DFT results

Formula; Case; Method; Remark; Result
atomic P adlayer on Al-terminated Ni2Al3(10-11); 1.21 nm² cell; r2SCAN+rVV10//rev-vdW-DF2; not checked against measurements; "mean formation energy per adsorbate (10.8 per nm², against PH3(g) and H2(g)) -0.77 eV; mean formation energy per adsorbate (12.4 per nm², against PH3(g) and H2(g)) -0.63 eV; mean formation energy per adsorbate (13.2 per nm², against PH3(g) and H2(g)) -0.58 eV"
atomic Ni adlayer on Al-terminated NiAl(100); 1.0 nm² cell; RPBE//rev-vdW-DF2; "not checked against measurements; the program warned about an electronic state"; "mean formation energy per adsorbate (4.0 per nm², against Ni(s)) -0.52 eV; mean formation energy per adsorbate (6.0 per nm², against Ni(s)) -0.49 eV; mean formation energy per adsorbate (8.0 per nm², against Ni(s)) -0.45 eV; mean formation energy per adsorbate (20.1 per nm², against Ni(s)) -0.13 eV"
adlayer of acac on Al/Cu-terminated θ-CuAl2(101); 1.41 nm² cell, acac: acetylacetonate; rev-vdW-DF2; not checked against measurements; "mean formation energy per adsorbate (0.7 per nm², against CH4(g), H2O(g) and H2(g)) 3.37 eV; mean formation energy per adsorbate (1.4 per nm², against CH4(g), H2O(g) and H2(g)) 3.39 eV; mean formation energy per adsorbate (2.1 per nm², against CH4(g), H2O(g) and H2(g)) 3.49 eV; mean formation energy per adsorbate (2.8 per nm², against CH4(g), H2O(g) and H2(g)) 3.61 eV; mean formation energy per adsorbate (3.6 per nm², against CH4(g), H2O(g) and H2(g)) 3.70 eV"
an adlayer of MeCp on Si-terminated HfSi(210) (axes b < c < a); 2.14 nm² cell; RPBE//rev-vdW-DF2; not checked against measurements; "mean formation energy per adsorbate (0.5 per nm², against CH4(g) and H2(g)) 6.64 eV; mean formation energy per adsorbate (0.9 per nm², against CH4(g) and H2(g)) 6.64 eV; mean formation energy per adsorbate (1.4 per nm², against CH4(g) and H2(g)) 6.68 eV; mean formation energy per adsorbate (1.9 per nm², against CH4(g) and H2(g)) 6.70 eV; mean formation energy per adsorbate (2.3 per nm², against CH4(g) and H2(g)) 7.01 eV; mean formation energy per adsorbate (2.8 per nm², against CH4(g) and H2(g)) 7.26 eV"
CH3C-covered Ir(100); 1.19 nm² cell; optB88-vdW//rev-vdW-DF2; -; "mean formation energy per adsorbate (0.8 per nm², against CH4(g) and H2(g)) 0.69 eV; mean formation energy per adsorbate (3.4 per nm², against CH4(g) and H2(g)) 0.70 eV; mean formation energy per adsorbate (5.0 per nm², against CH4(g) and H2(g)) 0.77 eV; mean formation energy per adsorbate (6.7 per nm², against CH4(g) and H2(g)) 0.82 eV; mean formation energy per adsorbate (7.6 per nm², against CH4(g) and H2(g)) 0.96 eV; mean formation energy per adsorbate (8.4 per nm², against CH4(g) and H2(g)) 1.10 eV"
adlayer of CoCp on Co/Si-terminated CoSi2(110); 1.62 nm² cell; optB88-vdW//rev-vdW-DF2; not checked against measurements; mean formation energy per adsorbate (4.3 per nm², against Co(s), CH4(g) and H2(g)) 5.20 eV
adlayer of CuCp on Al/Cu-terminated η2-CuAl(001) (axes b < c < a); 1.48 nm² cell; RPBE//rev-vdW-DF2; not checked against measurements; mean formation energy per adsorbate (4.7 per nm², against Cu(s), CH4(g) and H2(g)) 7.34 eV